Simulation summary

| Formula | Space group | System | Method | Result |
|---|---|---|---|---|
| Ga2TeS2 | I41md | at 600 K | r²SCAN+rVV10 | κ_L ∥ a (within one 100 nm grain) 1.2 W m-1 K-1; κ_L along b in a single 100 nm grain 1.2 W m-1 K-1; single-grain lattice thermal conductivity κ_l (c axis, 100 nm grain) 1.2 W m-1 K-1 |
| xenotime yttrium(III) phosphate | - | holes | r²SCAN + spin-orbit coupling | S at carrier concentration 1e+18 cm⁻³ and T = 900 K 865 μV K⁻¹; S at carrier concentration 1e+19 cm⁻³ and T = 900 K 667 μV K⁻¹; S at carrier concentration 1e+20 cm⁻³ and T = 900 K 469 μV K⁻¹; S at carrier concentration 1e+21 cm⁻³ and T = 900 K 278 μV K⁻¹ |